{"compound": "CH2CHCH adsorbate on the Si-terminated (011) surface of IrSi (axis setting b < a < c) precovered with 15.3 Si atoms per nm²", "system": "surface cell area 1.57 nm²", "method": "rev-vdW-DF2", "remark": "the surface itself rearranges; an adsorbed state may be short-lived; the layer is metastable", "d_min(C–Si), adsorbate C to surface Si [Å]": 1.87, "r_max(C–H), adsorbate-internal bonds [Å]": 1.11, "maximum C-C bond length within the adsorbate [Å]": 1.49}